Formula & Functional & Remark & Result \\
\hline
CaI2 on ZrSe3 & HSE06 with r2SCAN's spin-orbit shift & - & computed lower sheet's gap 1.22 eV; computed upper sheet's gap 4.65 eV \\
Nb3Pt (110) on top of InSb (110) & r2SCAN+rVV10 & this method failed a lab check: work of separation & work of separation 2.68 J/m² \\
trigonal La2O3 (0001)/cubic HfO2 (110) heterostructure, fit 2 & r2SCAN+rVV10 with HSE06 band edges & - & valence offset (film less substrate) 0.314 eV; conduction offset (film less substrate) 0.156 eV \\
NdSb (100) on top of TiSi2 (111) [Fddd] & r2SCAN+rVV10 & - & work of separation 1.01 J/m²; shortest distance across 2.61 Å; contact potential -0.585 eV \\
trigonal SiO2 (10-11) on top of cubic C (110), fit 2 & r2SCAN+rVV10 & - & shortest distance across 1.40 Å \\
1L-MoS2/1L-CdI2 & r2SCAN+rVV10 & - & binding energy 12.9 meV/Å²; spacing 3.61 Å; interface dipole 0.0983 eV \\
NbAu2 (10-10) on top of Y5Si3 (10-10), fit 3 & r2SCAN+rVV10 & - & work of separation 3.28 J/m²; shortest distance across 2.34 Å; contact potential 1.76 eV \\
As2O5 (100) on top of cubic ZnS (100) & r2SCAN+rVV10 & - & work of separation 1.30 J/m²; shortest distance across 1.91 Å; interface dipole 1.37 eV \\